Calculated properties

La3Ru in Pnma, Cu substituting for Ru, 1 in 8 by HSE12 → D(E) averaged from about 0.4 eV below to about 0.4 eV above EF 0.791 states/eV per atom
Hf4Sb2AsP in P-3m1, (11-20) surface, 9.5 Å film by r2SCAN → work function φ 4.06 eV
TiSi₂C₃ in Cm, #8, substitutional bismuth on the silicon site (site 1 of 4), 1 out of 16 by PBEsol → net spin magnetic moment per cell 0.958 Bohr magnetons, largest local magnetic moment (spin contribution) 0.091 Bohr magnetons
HfTiNi2Cu2Ga2 in P-4m2, neutral Ga-on-Ti antisite, 32-atom cell by r2SCAN → D(E) averaged from about 0.4 eV below to about 0.4 eV above EF 0.435 states/eV per atom
Y4IrIn in F-43m, Pd substituting for Ir, 1 in 4 by r2SCAN → D(E) averaged from about 0.4 eV below to about 0.4 eV above EF 0.788 states/eV per atom
SnSSe in C2/c, #15, ultrathin sheet, 3-layer stack by mBEEF → valence band maximum below the vacuum level 6.82 eV
HfCu₂Al in P6₃/mmc, #194, substitutional germanium on the aluminum site, 1 out of 8 by r2SCAN+SOC → substitution energy 0.29 eV
HfPdCu in I4mm, (110) surface, 7.1 Å film by HISS → work function φ 4.33 eV
Zr₆AlTe₂ in P31m, #157 by r2SCAN → a-axis length 7.597 Å, unit-cell parameter c 3.983 Å
Fe₂NiP in I4̄, #82, (100) surface plane, d_slab = 8.9 Å by LDA → net spin moment 1.13 μ_B/atom
Y₂ZrInC in P4/mmm, #123 by MVS → D(E) averaged from about 0.4 eV below to about 0.4 eV above EF 0.401 states/eV per atom
SrNi₂ZnF₈ in Cmmm, #65, (100) surface plane, d_slab = 10.2 Å by HSEsol → net spin moment 0.33 μ_B/atom
In₂Te₅ in C2/m, #12, neutral tellurium vacancy (next to 4 Te), 35-atom host supercell by mBEEF → calculated maximum gap around the Fermi energy 0.243 eV, calculated energy separation between the highest filled and lowest empty states 0.243 eV
Pd₁₂In₃Sn in P4/mmm, #123, substitutional zinc on the indium site (site 1 of 2), 1 out of 6 by PET-OMAD-S (machine-learned potential) → substitution energy 0.71 eV
V₆WGe in Pm3̄, #200, neutral tungsten-on-vanadium antisite defect, 32-atom supercell, referenced to the pure elements by r2SCAN+SOC (remark: doubtful: it includes the strain energy of another functional's geometry) → formation enthalpy 0.37 eV
Sc6IrAg5 in Cmmm by r2SCAN → formation energy per atom -0.44 eV atom⁻¹
InMnVF6 in P312, (11-20) surface, 5.5 Å film by r2SCAN → surface energy γ 0.20 J m⁻²
ThIn2PbTe4 in P2/m, I substituting for Te (next to 3 In, 2 Pb and 1 Th), 1 in 16 by HSE06 (remark: doubtful: a hybrid seldom loses a moment, so this one has probably kept a false state from its start) → calculated maximum gap around the Fermi energy 0.817 eV, calculated energy separation between the highest filled and lowest empty states 0.000 eV, net spin magnetic moment per cell 0.000 Bohr magnetons, largest local magnetic moment (spin contribution) 0.000 Bohr magnetons
MnAlTe4 in P2/m, sheet, 1 layer by rev-vdW-DF2 → spin polarisation near the Fermi level -3.89 %, largest local magnetic moment (spin contribution) 2.840 Bohr magnetons
K2H2FeOF5 in C2/c by WC → largest local magnetic moment (spin contribution) 4.121 Bohr magnetons
Ba₃Au in R3̄m, #166, (112̄0) surface plane, d_slab = 9.2 Å by MVS → D(E) averaged from about 0.2 eV below to about 0.2 eV above EF 1.414 states/eV per atom
Ti₃Ga in Pmmn, #59, (100) surface plane, d_slab = 9.2 Å by HSE06 → D(E) averaged from about 0.2 eV below to about 0.2 eV above EF 0.591 states/eV per atom
LaMnTiGe₂ in I4̄m2, #119, (100) surface plane, d_slab = 8.1 Å by r2SCAN (remark: doubtful) → net spin moment 0.37 μ_B/atom
Sc2S3 in C2/c, neutral Sc vacancy (site 1 of 2), 30-atom cell by MS2 → calculated maximum gap around the Fermi energy 1.117 eV, calculated energy separation between the highest filled and lowest empty states 0.000 eV; vs lab value: undoped Sc2S3 (Fddd): band gap 2.8 eV